First-principles data

* AlB<sub>2</sub>Li<sub>2</sub> (R-3m, No. 166): r2SCAN+rVV10 density 1.68 g/cc, signed distance to the hull of all other phases (positive above) 123 meV per atom, crystal binding energy relative to isolated atoms 4.02 eV/atom, electronic density of states at the Fermi level N(E<sub>F</sub>) 0.25 per eV per atom
* Ba<sub>4</sub>Ge<sub>2</sub>LiN<sub>5</sub>O (P-1, No. 2): r²SCAN G 25 GPa, elastic modulus 67 GPa
* Ge<sub>2</sub>Rh (Cmce, No. 64): a learned potential, on a structure that the potential relaxed and DFT didn't MLIP-relaxed volume (no DFT relaxation) 15.97 Å3/atom, MLIP formation energy (MLIP-relaxed structure, no DFT relaxation) -0.357 eV/atom, MLIP energy above competing phases (MLIP-relaxed structure, no DFT relaxation) 43 meV per atom
* NaYCu2O4 (I4/mmm): HSE06 with spin-orbit coupling where it matters, averaged at 300 K (remark: without spin-orbit coupling) avg. m<sub>h</sub>* at the HSE06 level 0.64 m₀
* AsB<sub>2</sub>P (I-42d, No. 122), carriers: electrons: full matrix elements in PBEsol, on HSE06's bands electron mobility calculated with full electron–phonon matrix elements 2100 cm²/(V s)
* KMoO<sub>5</sub>Sb (P2<sub>1</sub>/c, No. 14): HSE calculated lowest direct bandgap 4.39 eV
* CdMg<sub>3</sub>Sb<sub>8</sub> (C222, No. 21): Boltzmann equation in r2SCAN+rVV10 relative coherence contribution to the lattice thermal conductivity at 300 K (BTE, r2SCAN) 3.29 %, highest-to-lowest directional ratio of lattice thermal conductivity κ<sub>l</sub> at 300 K obtained by solving the BTE with r2SCAN force constants 1.86, r2SCAN BTE phonon thermal conductivity κ<sub>ph</sub> in the direction of poorest heat conduction at 300 K 1.56 W m-1 K-1, mean phonon Γ/ω at 300 K (r2SCAN BTE) 1.37 %, Tr(κ<sub>L</sub>)/3 at 300 K from DFT (r2SCAN) and the Boltzmann transport equation 2.31 W m-1 K-1
* Ca<sub>4</sub>LiNaO<sub>2</sub>Sb<sub>2</sub> (Pmm2, No. 25): r2SCAN+rVV10 net magnetic moment μ 0.00 μB/atom
* LiGa2AsTe2 (I-4m2), bands: hse06, direction: fastest, kelvin: 300, field: 100, length: 50: ensemble Monte Carlo (on r2SCAN's valleys corrected by HSE06) peak electron drift velocity 1.17 10⁷ cm/s, electric field to reach 90% of the maximum electron drift velocity 10 kV/cm, relative decrease in electron velocity between the peak-velocity field and twice that field 5 %, electron v<sub>d</sub> (100 kV/cm) 0.87 10⁷ cm/s, average energy per electron in an electric field of 100 kV/cm 0.505 eV, average electron velocity over the first 50 nm at 100 kV/cm 2.48 10⁷ cm/s
* Ta2O5 (C2/c), temperature: 300: r²SCAN four-phonon contribution to the total scattering rate of heat-carrying phonons at 300 K (BTE, r2SCAN) 10.6 %, κ-weighted median phonon MFP (r2SCAN, BTE, 300 K) 13.4 nm
* cinnabar-type mercury(II) selenide (P3<sub>1</sub>21, No. 152), carriers: holes, per-atom: 0.1: r²SCAN SC transition temperature (r2SCAN, hole-doped, 0.1 h⁺/atom) 0.2 K, superconducting critical temperature T<sub>c</sub> at a hole doping of 0.1 per atom (anisotropic theory, r2SCAN) 0.2 K, e-ph coupling parameter for 0.1 doped holes per atom using the r²SCAN functional 0.41, r2SCAN ω<sub>ln</sub> for hole doping of 0.1 per atom 4.1 meV
* LuCl (P-6m2), temperature: 300: r²SCAN four-phonon contribution to the total scattering rate of heat-carrying phonons at 300 K (BTE, r2SCAN) 14.5 %, κ-weighted median phonon MFP (r2SCAN, BTE, 300 K) 7.9 nm, r2SCAN gain in phonon thermal conductivity at 300 K with all elements monoisotopic 0.8 %
* C40 tantalum disilicide (P6<sub>4</sub>22, No. 181), (20-21) face: r²SCAN surface formation energy 2.32 J m⁻²
* Cd<sub>2</sub>NiO<sub>4</sub> (P4<sub>1</sub>22, No. 91), (001) face, ISPIN = 1: r2SCAN+U surface formation energy 1.04 J m⁻²
* Cu<sub>2</sub>S<sub>2</sub>SiTe<sub>2</sub>Zn (C2, No. 5): r²SCAN density 5.12 g/cc, signed distance to the hull of all other phases (positive above) 54 meV per atom, crystal binding energy relative to isolated atoms 3.46 eV/atom
* I<sub>3</sub>KMg (Pnma, No. 62): r2SCAN+rVV10 bulk modulus B<sub>0</sub> 20 GPa